{"compound": "(2×2) phase of fcc-site O on Ir(111) at 1/4 ML coverage", "system": "surface Ir atom (bonded to O and 9 Ir, and to I of the adsorbate; 1.2 Å below the adsorbate-free surface's top heavy atom; one of 2 alike) beside intact adsorbed TiI4, coverage = 0.98/nm2", "method": "PBEsol ΔSCF on r²SCAN+rVV10 geometries", "remark": "its lab check passed, but had no case like this; at best metastable, as a reacted form is lower; a bond of the surface opens", "Ir 4f7/2 core-level binding energy relative to E_F (calibrated against one experimental peak) [eV]": 60.71, "Ir 4f7/2 core-level shift with respect to the substrate line [eV]": -0.10}